rev-vdW-DF2 gives PtP2SnSe6 in C2 (uniaxially strained by -1% along [001]) a calculated smallest valence-to-conduction band gap at the same k-point of 0.722 eV.

MACE-MPA-0 (machine-learned potential) predicts that 14H-SiC in P3m1 (+1.6% biaxial strain in the (0001) plane, other dimensions held) has an energy relative to the unstrained structure of 9.702 meV/atom and an average in-plane normal stress (+ tensile, − compressive) of 8.935 GPa.